surface obtained by adsorbing 1.7 HBr per nm² on bare a-InGaZnO₄, A = 1.16 nm² per surface cell; r2SCAN+rVV10 (remark: a rebuilt layer, which a real surface needn't reach; from a provisional projection; one patch of a glass that a learned potential made); mean ICOHP of the intact back bonds to Ga, In before the modification (surface O bonded to 1 H of the added atoms): -6.54 eV; mean ICOHP of the intact back bonds to Ga, In after the modification (surface O bonded to 1 H of the added atoms): -5.47 eV